Calculated properties

Rb2KAgCl4 [Cmcm, no. 63] by r²SCAN+rVV10 => electron density-of-states effective mass 0.53 m0, conduction band effective density of states Nc at 300 K 9.8e+18 cm^-3, splitting between the lowest and second-lowest conduction bands 0.25 eV, hole eff. mass 7.4 m0, valence-band density-of-states effective mass 8.7 m0, valence-band effective DOS at 300 K 6.5e+20 cm^-3
Na4Sc3InS8 [R-3m, no. 166] by DFT (r2SCAN) => splitting of the top two valence bands 0.00 eV